Simulation summary

| formula | case | theory | remark | result |
|---|---|---|---|---|
| adsorbate-free W(110) | Si atom (bonded to 2 Cl, and to 4 W of the surface) of intact adsorbed SiH2Cl2, coverage 0.88 × 10¹⁴ cm⁻² | r2SCAN+rVV10 | at best metastable, as a reacted form is lower | min. Si-Cl bond distance 2.06 Å; maximum Si–Cl bond length 2.24 Å; shortest Si–W_surf bond distance 2.50 Å; longest Si–W bond length to the surface 3.06 Å; height relative to the topmost heavy atom of the surface before adsorption 2.0 Å |
| clean wurtzite ZnO(101̄0) | Si atom (in Cl3Si; bonded to 3 Cl, and to Zn of the surface) of the adsorbed product of the step Si2Cl6 → SiCl3* + SiCl3* (SiCl3 = trichlorosilyl), coverage 0.75 × 10¹⁴ cm⁻² | r2SCAN+rVV10 | the product may have lower forms | min. Si-Cl bond distance 2.06 Å; maximum Si–Cl bond length 2.17 Å; adsorbate–substrate bond distance d(Si–Zn) 2.39 Å; height relative to the topmost heavy atom of the surface before adsorption 2.4 Å |